[transition-state theory on optB88-vdW//r2SCAN+rVV10] bare Mo(110), reaction MoCl5 → MoCl5* (between the inhibitors) at a full inhibitor layer of butanethiol (bound by BuSH → C4H9S* + ½ H2; 5.9 per nm²), less one molecule per cell,, 1.54 nm² cell, gas at 10 Pa (remark: not checked against measurements; from a constrained structure, not a true saddle; the adsorbed precursor is ionized, so this holds only at about one per cell; the inhibitors move aside, over an unknown barrier; the top may be a constrained point on the way into the layer; with estimated vibrations): common logarithm of the forward reaction rate coefficient (per second, from the adsorbed state) at 400 °C = 7.5
[DFT-r2SCAN] zinc-blende AlAs in F-43m, Ge on As's site: dNN(Ge–Al) at q = 0 = 2.43 angstrom, Ge off-site displacement, q = 0 = 0.08 angstrom
[DD-PBE0 on HSE06 geometries] β-Ga2O3 in C2/m, Zn on Ga's site, charge 0, spin 1/2, on the Ga site with 4 O at a mean 1.84 Å, about Cs symmetry: N↑ − N↓ summed over all Ga atoms = -0.02 electrons, N↑ − N↓ summed over all O atoms = 1.00 electrons, N↑ − N↓ summed over all Zn atoms = 0.01 electrons
[transition-state theory on ωB97M-V//PBE0-D3(BJ)] gas-phase reaction Ta(NEt2)5 + H2O → Ta(NEt2)4(OH) + HNEt2 (remark: not checked against measurements; the reactants first form a complex; the barrier from the reactants' complex may be much higher): log10 of the pseudo-first-order rate constant in s⁻¹ at 100 Pa of co-reactant and 200 °C = 0.9, log10 of the pseudo-first-order rate constant in s⁻¹ at 100 Pa of co-reactant and 300 °C = 1.0, log10 of the pseudo-first-order rate constant in s⁻¹ at 100 Pa of co-reactant and 400 °C = 1.1